Computed values

| Crystal | Symmetry | Method | Atomic volume [Å^3/atom] |
|---|---|---|---|
| Nb4WIr5 | P4/mmm | DFT (r2SCAN) | 15.6 |
| Cs2KWF6 | #166 | r²SCAN+U | 20.8 |
| Pd2Pt5Al | #139 | DFT (r2SCAN) | 14.9 |
| BaCoNpO5 | #15 | r²SCAN+U | 16.2 |
| Y3Zn2Al9 | Immm | DFT (r2SCAN) | 18.9 |
| Sr2CeCrO6 | #14 | r²SCAN+U | 13.6 |
| Ni5Cu | #123 | DFT (r2SCAN) | 10.7 |
| CaV2(PO4)3 | #5 | r²SCAN+U | 12.6 |
| SrGeOS2 | P212121 | DFT (r2SCAN) | 23.2 |
| Ni2PdGe2 | #6 | DFT (r2SCAN) | 13.4 |
| SrAgAu2In | I-4m2 | DFT (r2SCAN) | 23.7 |
| V3Rh2 | I4/mmm | DFT (r2SCAN) | 13.5 |